DFT results

Compound & System & Functional & Remark & Result \\
\hline
CH$_{2}$CCH$_{2}$ + O → CH$_{2}$CCH + OH reaction with all species adsorbed on Mo(321) & - & harmonic transition-state theory on r²SCAN+rVV10//rev-vdW-DF2 & the same calculation in rev-vdW-DF2 missed its lab check on barriers & log10(k$_{f}$/s⁻¹) at 200 °C, per site at unit coverages 1.5; log10(k$_{f}$/s⁻¹) at 300 °C, per site at unit coverages 3.5; log10(k$_{f}$/s⁻¹) at 400 °C, per site at unit coverages 5.0; log10 of the reverse rate constant in s⁻¹ at 300 °C, per site at unit coverages 3.5 \\
the reaction Mo(NH3)Cl2* → Mo(NH3)Cl* + Cl* on Mo/N-terminated β-Mo2N(001) & - & harmonic transition-state theory on rev-vdW-DF2 & this method missed its lab check on barriers & 200 °C forward rate constant, log10(k/s⁻¹) 8.4; 300 °C forward rate constant, log10(k/s⁻¹) 9.2; 400 °C forward rate constant, log10(k/s⁻¹) 9.8; log10 of the reverse rate constant in s⁻¹ at 300 °C, per site at unit coverages 11.4 \\
the reaction RuCl3* → RuCl2* + Cl* on Al-terminated RuAl(100) & - & harmonic transition-state theory on RPBE//rev-vdW-DF2 & a bond is so stretched that an adsorbate may be little more than its pieces & 200 °C forward rate constant, log10(k/s⁻¹) 12.5; 300 °C forward rate constant, log10(k/s⁻¹) 12.5; 400 °C forward rate constant, log10(k/s⁻¹) 12.5 \\
the reaction SiOCH(CH2N(CH3)2)(CH3)* → dmap* + Si* on Ni(111) & dmap: 1-dimethylamino-2-propoxide & harmonic transition-state theory on RPBE//rev-vdW-DF2 & - & 200 °C forward rate constant, log10(k/s⁻¹) -2.2; 300 °C forward rate constant, log10(k/s⁻¹) 0.4; 400 °C forward rate constant, log10(k/s⁻¹) 2.3; log10 of the reverse rate constant in s⁻¹ at 300 °C, per site at unit coverages 7.4 \\